Computed values

When C14H18N4O2 in #2 is calculated with r2SCAN+rVV10 shifted to the HSE06 gap, the direct absorption onset at α = 1 μm⁻¹ is 2.86 eV, the calculated optical absorption onset relative to E_g is 0.10 eV, the direct absorption onset at α = 10 μm⁻¹ is 3.77 eV, the direct optical absorption coefficient α at λ = 589 nm is 0.00 per μm and the ideal solar cell efficiency for a 0.5 μm thick absorber with direct absorption only is 2.7 %.
We ran r2SCAN shifted to the HSE06 gap on La2NSeF in #12 and found that its direct absorption onset at α = 1 μm⁻¹ is 3.31 eV, its calculated optical absorption onset relative to E_g is 0.29 eV, its direct absorption onset at α = 10 μm⁻¹ is 3.73 eV, its direct optical absorption coefficient α at λ = 589 nm is 0.00 per μm and its ideal solar cell efficiency for a 0.5 μm thick absorber with direct absorption only is 1.9 %.
We ran r2SCAN shifted to the HSE06 gap + spin-orbit coupling on lithium tetraiodoindate (LiInI4) in #14 and found that its direct absorption onset at α = 1 μm⁻¹ is 2.93 eV, its calculated optical absorption onset relative to E_g is 0.02 eV, its direct absorption onset at α = 10 μm⁻¹ is 3.48 eV, its direct optical absorption coefficient α at λ = 589 nm is 0.00 per μm and its ideal solar cell efficiency for a 0.5 μm thick absorber with direct absorption only is 5.3 %.
We ran r2SCAN+U shifted to the HSE06 gap on HfVO4 in #13 and found that its direct absorption onset at α = 1 μm⁻¹ is 3.14 eV, its calculated optical absorption onset relative to E_g is 0.35 eV, its direct absorption onset at α = 10 μm⁻¹ is 4.75 eV, its direct optical absorption coefficient α at λ = 589 nm is 0.00 per μm and its ideal solar cell efficiency for a 0.5 μm thick absorber with direct absorption only is 3.0 %.
When RbNdGeS4 in #11 is calculated with r2SCAN+rVV10 shifted to the HSE06 gap (remark: 4f levels left out), the direct absorption onset at α = 1 μm⁻¹ is 3.65 eV, the calculated optical absorption onset relative to E_g is 0.52 eV, the direct absorption onset at α = 10 μm⁻¹ is 4.19 eV, the direct optical absorption coefficient α at λ = 589 nm is 0.00 per μm and the ideal solar cell efficiency for a 0.5 μm thick absorber with direct absorption only is 0.8 %.
We ran r2SCAN+rVV10 shifted to the HSE06 gap on C12H8CaN2O6 in #14 and found that its direct absorption onset at α = 1 μm⁻¹ is 3.87 eV, its calculated optical absorption onset relative to E_g is 0.00 eV, its direct absorption onset at α = 10 μm⁻¹ is 4.03 eV, its direct optical absorption coefficient α at λ = 589 nm is 0.00 per μm and its ideal solar cell efficiency for a 0.5 μm thick absorber with direct absorption only is 0.1 %.
When CsLaMo2O8 in #164 is calculated with r2SCAN shifted to the HSE06 gap, the direct absorption onset at α = 1 μm⁻¹ is 5.70 eV, the calculated optical absorption onset relative to E_g is 0.05 eV, the direct absorption onset at α = 10 μm⁻¹ is 5.85 eV, the direct optical absorption coefficient α at λ = 589 nm is 0.00 per μm and the ideal solar cell efficiency for a 0.5 μm thick absorber with direct absorption only is 0.0 %.
We ran r2SCAN shifted to the HSE06 gap on K2Ir(NH3)Cl5 in #62 and found that its direct absorption onset at α = 1 μm⁻¹ is 4.02 eV, its calculated optical absorption onset relative to E_g is 0.47 eV, its direct absorption onset at α = 10 μm⁻¹ is 5.84 eV, its direct optical absorption coefficient α at λ = 589 nm is 0.00 per μm and its ideal solar cell efficiency for a 0.5 μm thick absorber with direct absorption only is 0.1 %.